Simulation summary

Q: What does GFN1-xTB (tight binding) give for cubic PbSi5N8 (space group F-43m)?
A: The bulk modulus is 201 GPa.

Task: estimate the PBEsol result for hexagonal close-packed aluminum.
Answer: bulk modulus 80 GPa
Measurements on Al (Fm-3m) find a bulk modulus of 70 GPa (typical value).

Task: estimate the PET-OMat-S (machine-learned potential) result for rhombohedral AlInPSb (space group R3m) (in the InGaPSb lattice).
Answer: bulk modulus 53 GPa

Task: estimate the PET-MAD-S 1.6+D3(BJ) (machine-learned potential) result for CdV2O6 (space group Fm-3m).
Answer: bulk modulus 222 GPa

Q: What does MACE-MPA-0 (machine-learned potential) give for GaNO4 (space group P3121)?
A: The bulk modulus is 71 GPa.

Task: estimate the PBEsol result for cubic Zn3Au (space group Pm-3m).
Answer: bulk modulus 118 GPa

Task: estimate the r2SCAN result for bcc tantalum.
Answer: bulk modulus 203 GPa
When it is measured, the bulk modulus is 200 GPa (298 K, isothermal).

Q: What does PBEsol give for Pd2Ni2GeSi3 (space group Pm)?
A: The bulk modulus is 162 GPa.